Computed values

Na2ZnGeSe4 in No. 7 by GGA-PBEsol → density 4.116 g/cm³, mean distance to the nearest neighbour 2.509 Å, lattice constant a 6.352 Å, lattice constant b 6.308 Å, lattice constant c 11.85 Å, β of the conventional cell 121.9 °
hexagonal Pd2Ge in No. 189, sheared by +1.8% between the [0001] and [11-20] axes by r2SCAN meta-GGA → mean distance to the nearest neighbour 2.529 Å, shortest distance from Pd to its first shell of neighbours 2.479 Å, longest distance from Pd to its first shell of neighbours 2.931 Å
SrLa2TiO6 in R-3, on the lattice of CaLa2TiO6 by r2SCAN+rVV10 → calculated smallest direct gap 4.014 eV
SrAgPtSi2 in No. 119 by GGA-PBEsol → elastic constant C33 171.7 GPa, elastic constant C44 60.83 GPa, Drude plasma energy (mean over directions) 5.097 eV, Drude plasma energy (in the basal plane) 4.860 eV, Drude plasma energy (along c) 5.541 eV, resistivity times mean free path, ρλ (mean over directions) 13.04 10⁻¹⁶ Ω m²